{"compound": "monoclinic cesium calcium thorium selenide Cs2CaThSe4", "space_group": "P2/m", "method": "DFT (PBEsol)", "mean electronic relative permittivity": 5.268, "long-wavelength refractive index (mean over directions)": 2.295}
{"compound": "tetragonal intermetallic Ga3In2Bi5", "space_group": "I-4m2", "system": "(100) biaxial strain, ε_∥ = +2.4%, ε_⊥ = 0", "method": "DFT (PBEsol)", "remark": "without LO-TO splitting", "top optical phonon [cm⁻¹]": 170}
{"compound": "tetragonal SnGeO4", "space_group": "I-4m2", "system": "ε_biax = -1% in the (001) plane", "method": "DFT (PBEsol)", "volume [Å³ per atom]": 12}
{"compound": "tetragonal B4P2NSb", "space_group": "P-4m2", "method": "MS0", "remark": "doubtful: so small a gap may close between the k-points", "computed band gap [eV]": 0.1}
{"compound": "tetragonal intermetallic TaRh2Al3", "space_group": "P4mm", "method": "DFT (PBEsol)", "bulk modulus [GPa]": 180}
{"compound": "hexagonal nickel aluminum arsenide Ni4AlAs3", "space_group": "P-6m2", "method": "r2SCAN meta-GGA", "volume [Å³ per atom]": 14}
{"compound": "tetragonal intermetallic PdAuZn", "space_group": "I4mm", "system": "ε_biax = +0.75% in the (001) plane", "method": "PET-OMAD-S (machine-learned potential)", "lowest optical phonon at the zone centre (negative if imaginary) [cm⁻¹]": 101.8}
{"compound": "hexagonal zinc carbide Zn2C", "space_group": "P63/mmc", "method": "SevenNet-0 (machine-learned potential)", "remark": "without LO-TO splitting", "top optical phonon [cm⁻¹]": 419}
{"compound": "orthorhombic intermetallic CaPdAg", "space_group": "Imma", "method": "DFT (PBEsol)", "energy of formation [eV per atom]": -0.5}
{"compound": "YSc2AlN4", "space_group": "R3m", "method": "EV93", "hole mass (harmonic mean over directions) [m_e]": 0.429}
{"compound": "trigonal potassium lanthanum strontium fluoride KLaSrF6", "space_group": "P3", "method": "r2SCAN meta-GGA", "remark": "doubtful", "elastic Debye temperature [K]": 353.2}
{"compound": "tetragonal lithium calcium titanium oxide Li2CaTiO4", "space_group": "I-42m", "method": "PBEsol+D3(BJ)", "elastic constant C13 [GPa]": 57.85, "elastic constant C33 [GPa]": 100.0, "elastic constant C44 [GPa]": 33.83, "Poisson's ratio (Hill average)": 0.330, "longitudinal speed of sound in a polycrystal [km/s]": 6.604, "transverse speed of sound in a polycrystal [km/s]": 3.326}